Calculated properties

Within PBEsol, CoIr<sub>2</sub>Al<sub>3</sub> [P-3m1] is found to have an enthalpy of mixing ΔH<sub>mix</sub> from the Pm-3m end members CoAl and IrAl of 4.021 meV/atom.